the gas-phase ion-pair formation e⁻ + BFBr2 → BBr2⁺ + F⁻ + e⁻; CCSD(T)//ωB97X-D3(BJ) (remark: not checked against measurements); thermochemical threshold at 0 K: 10.78 eV
the gas-phase ion-pair formation e⁻ + isoprene → CH2CHC(CH2)2⁺ (rearranged) + H⁻ + e⁻, parent molecule: 2-methyl-1,3-butadiene; B2GP-PLYP-D3(BJ)//ωB97X-D3(BJ) (remark: not checked against measurements); thermochemical threshold at 0 K: 11.18 eV
gas-phase dissociative electron attachment e⁻ + NbMe5 → NbMe4⁻ + CH3; r²SCAN-D4//ωB97X-D3(BJ) (remark: not checked against measurements); thermochemical threshold at 0 K: 1.17 eV
the gas-phase dissociative ionization e⁻ + Mo(NtBu)(OH) → Mo(NtBu) + OH⁺ + 2 e⁻; ωB97M-V//ωB97X-D3(BJ) (remark: not checked against measurements; a ground state's spin is unsure); thermochemical threshold at 0 K: 18.00 eV